Calculated properties

Within r2SCAN, AsBiMgO$_5$ (space group #2) is found to have an average on-site force constant of Bi of 235 N/m, an average on-site force constant of Mg of 152 N/m, an average on-site force constant of As of 783 N/m and an average on-site force constant of O of 245 N/m. CaFeO2Cl (space group C2/m) (at 600 K) was studied in r2SCAN+U, where its κ$_{lat}$ (a axis) equals 2.9 W/m·K, its lattice thermal conductivity κ$_l$ in the b direction equals 3.5 W/m·K and its lattice thermal conductivity along the c axis equals 1.4 W/m·K.